Ag2Zn3Al4 (P3m1) by r2SCAN -> real part of the relative permittivity at 633 nm -49, imaginary permittivity ε″ at 633 nm 20
AlGaAu$_2$La (#129) by r2SCAN -> real part of the relative permittivity at 633 nm -6.3, imaginary permittivity ε″ at 633 nm 16